Computed values

AgNa₂Cl (space group Cmcm, orthorhombic)
functional: DFT (PBEsol)
bulk modulus: 21 GPa

In2B2As3Bi (space group Fmm2)
functional: PET-OMat-S (machine-learned potential)
bulk modulus: 59 GPa